Computed values

Q: What does r2SCAN+D3(BJ) give for aluminium monotelluride [#12]?
A: The volume is 31.5 Å³ per atom.

Experimentally, bulk Ta3Al (phase not stated) has a band gap of 0 eV (metallic, no gap).
Q: What does v2-sregTM give for the Ta3Al(0 0 1) surface [#63] (film 4.7 angstroms in thickness)?
A: The calculated band gap is 0.00 eV.

Task: estimate the rev-vdW-DF2 result for Cd_{Si} in orthorhombic platinum monosilicide [#62] (1 in every 16 substituted).
Answer: density of states within about 0.4 eV of the Fermi level 0.236 states/eV per atom

Q: What does r2SCAN give for Ba3SeO6 [#148]?
A: The lattice constant a is 6.129 Å and the lattice constant c is 14.60 Å.

Task: estimate the TM result for the ordered In0.2Ga0.8As0.4Sb0.6(1 0 0) surface [#119] (film 4.3 angstroms in thickness) (remark: doubtful: it includes the strain energy of another functional's geometry).
Answer: surface energy 0.49 J/m²

Task: estimate the PBEsol result for TiAl3N4 [I4/mmm].
Answer: calculated band gap 0.00 eV

Task: estimate the HSE06 result for VW2GeSi5 [Fmm2].
Answer: calculated band gap 0.00 eV

Task: estimate the LDA result for N_{S} in Sc2GeS [#166] (1 in every 7 substituted) (remark: doubtful: it includes the strain energy of another functional's geometry).
Answer: substitution energy 1.02 eV

Q: What does rSCAN give for SrRu2O6 [P-31m]?
A: The calculated gap between filled and empty levels is 0.000 eV.

Q: What does r2SCAN give for PbClI [P4/nmm]?
A: The formation energy is -1.13 eV per atom.

Task: estimate the SOGGA result for V_{Sn}^{×} in ZrCu2Sn [#194] (supercell of 32 atoms).
Answer: density of states within about 0.4 eV of the Fermi level 0.298 states/eV per atom

Task: estimate the r2SCAN+D4 result for Ag_{Al}^{×} (site 1 of 2) in LiAgAl2Se4 [#82] (supercell of 32 atoms) (remark: doubtful: the moment doesn't fit the electron count, so bands are partly filled on this k-mesh).
Answer: net spin moment of the cell 1.335 μB and largest spin moment on one atom 0.178 μB

Task: estimate the HSE06 result for Li substituting for Ni in Fe2NiB2 [P4/mbm] (1 in 8) (remark: doubtful: it includes the strain energy of another functional's geometry).
Answer: substitution energy 1.22 eV

Q: What does HSE06 give for Co2Pd5AuNi6 [#5] (remark: doubtful: the cells may be in different spin or electronic states, so their differences needn't come from the stated change)?
A: The density of states within about 0.4 eV of the Fermi level is 0.266 states/eV per atom and the spin polarisation near the Fermi level is -18.15 %.

Q: What does GAM give for a neutral Ti vacancy (site 1 of 3) in Rb2Ti6O13 [C2/m] (42-atom cell) (remark: doubtful)?
A: The calculated widest gap near the Fermi level is 1.493 eV.

Q: What does HSE06 give for ordered Mg0.5Hg0.5SiAs2 [#82]?
A: The calculated widest gap near the Fermi level is 1.583 eV and the calculated gap between filled and empty levels is 1.583 eV.

Task: estimate the r2SCAN result for a (10-10) film of Sc2Co3Al (about 9 Å thick (on the ordered crystal's own axes), with Ni for the outermost Co).
Answer: density of states within about 0.2 eV of the Fermi level 0.787 states/eV per atom, spin polarisation near the Fermi level -29.54 % and largest spin moment on one atom 1.476 μB

Q: What does r2SCAN give for Pt2Pd9Cu [#123]?
A: The density of states within about 0.4 eV of the Fermi level is 1.457 states/eV per atom.

Task: estimate the rev-vdW-DF2 result for In substituting for Si in SiGe [Pmma] (1 in 16).
Answer: calculated gap between filled and empty levels 0.000 eV

Q: What does LDA give for the Rb2AgAuH6(1 0 0) surface [#139] (film 5.8 angstroms in thickness) (remark: doubtful: it includes the strain energy of another functional's geometry)?
A: The surface energy is 0.35 J/m².

Q: What does LDA give for a 2D slab of ordered Sb2S0.5Te2.5 [#8] (1L) (remark: doubtful)?
A: The ionization potential is 5.09 eV.

Task: estimate the r2SCAN+SOC result for W_{Mo} in Ti6MoFe [#139] (1 in every 4 substituted).
Answer: density of states within about 0.4 eV of the Fermi level 1.307 states/eV per atom

Task: estimate the LDA result for Mo_{Ta} (site 1 of 2) in TiTa2NbC4 [#99] (1 in every 8 substituted) (remark: doubtful: it includes the strain energy of another functional's geometry).
Answer: substitution energy 1.44 eV

Task: estimate the r2SCAN result for FeCo4PtNi6 [#71].
Answer: net magnetic moment 1.28 μB per atom

Task: estimate the PBEsol result for the Ca3PdCu(0 1 0) surface [#11] (film 6.3 angstroms in thickness).
Answer: surface energy 0.76 J/m²

Task: estimate the PBEsol result for N_{O} (site 2 of 2) in Na2TiTeO6 [#146] (1 in every 18 substituted).
Answer: net spin moment of the cell 1 μB and largest spin moment on one atom 0.664 μB

Task: estimate the r2SCAN result for V_{Ir}^{×} in Ba2IrCu [#160] (supercell of 28 atoms).
Answer: mean outward shift of the defect site's first shell of neighbours 0.164 Å and largest shift of a host atom 0.165 Å

Q: What does r2SCAN give for Co5Pd [#123]?
A: The calculated band gap is 0.00 eV.

Q: What does r2SCAN give for Cl_{N} in Zr8C5N3 [#166] (1 in every 6 substituted) (remark: doubtful)?
A: The substitution energy is 3.10 eV.

Task: estimate the PBEsol result for Si_{Sn} (site 3 of 3) in ordered Sn0.1875Ge0.8125 [#8] (1 in every 6 substituted).
Answer: substitution energy -0.03 eV

Q: What does vdW-DF3-opt1 give for the YCu4Zn2(1 0 1) surface [#139] (film 3.9 angstroms in thickness) (remark: doubtful: it includes the strain energy of another functional's geometry)?
A: The surface energy is 1.65 J/m².

Task: estimate the PBEsol result for Mn4FeNi5 [#12].
Answer: lattice constant a 11.90 Å, lattice constant b 4.084 Å and lattice constant c 4.950 Å